## Nb2W5 (space group R-3m)
DFT (LDA) results
density of states within about 0.2 eV of the Fermi level: 0.422 states/eV per atom

## Cd2SnSe3 (space group P-3m1)
revTPSS results
density of states within about 0.2 eV of the Fermi level: 0.093 states/eV per atom

## Nb3Cu2Al4 (space group C2/m)
GAM results
density of states within about 0.2 eV of the Fermi level: 0.539 states/eV per atom

## BaAg2As2 (space group I4/mmm), cell parameters taken from BaMn2As2
AM05 results
density of states within about 0.2 eV of the Fermi level: 0.481 states/eV per atom